Q: What does r2SCAN molecular dynamics give for a recoiling Al atom in AlF3 (α-AlF3 structure, bonded to 6 F, 176-atom cell at 0 K, kicked about 3° off [11-20], 38° from pointing at a bonded neighbour, on a line that passes 0.2 Å from the Al atom 4.8 Å ahead, one trajectory after a recoil of 61.6 eV)?
A: The ΔE_pot at 36.44 fs (relative to the pristine crystal) is 30.68 eV, the ΔE_pot at 53.77 fs (relative to the pristine crystal) is 37.27 eV, the ΔE_pot at 81.64 fs (relative to the pristine crystal) is 39.45 eV, the ΔE_pot at 121.73 fs (relative to the pristine crystal) is 35.95 eV, the ΔE_pot at 180.29 fs (relative to the pristine crystal) is 31.24 eV and the ΔE_pot at 272.61 fs (relative to the pristine crystal) is 26.62 eV.